| Formula | Symmetry | Theory | Result | experiment |
|---|---|---|---|---|
| MnFeSe₂I | No. 3 | r²SCAN+rVV10 | highest magnetic moment on any atom 4.49 Bohr magnetons; spontaneous magnetization 0.00 T; energy gain of the FM state over the most stable alternative spin configuration -216 meV per magnetic atom | - |
| CoRu | No. 194 | r2SCAN | D_calc 10.69 g/cm^3; energy relative to competing phases 234 meV per atom; cohesive energy E_c 5.28 eV per atom; DOS at the Fermi level 1.01 per eV per atom | - |
| YV₅Co₃ | No. 25 | r2SCAN | D_calc 6.74 g/cm^3; energy relative to competing phases 75 meV per atom; cohesive energy E_c 4.70 eV per atom; DOS at the Fermi level 0.67 per eV per atom | - |
| Co9Ge | R32 | r2SCAN | formation enthalpy 0.1 eV per atom | - |
| Ba₃Sr₆La₆Al₆Re₄O₃₅ | No. 71 | HSE06 | calculated direct gap E_g^dir 2.83 eV | - |
| W2Mo2CH2 | Pbam | r2SCAN | volume 10 Å3/atom | - |
| Mn₂Al₃ | No. 139 | r²SCAN+rVV10 | formation enthalpy -0.3 eV per atom | Mn2Al3 (phase not stated): formation enthalpy -15.3 kcal/mol, or -0.133 eV/atom (298 K) |
| Li₈LuScTi₄Te₁₃ | No. 156 | r2SCAN | formation enthalpy -1.1 eV per atom | - |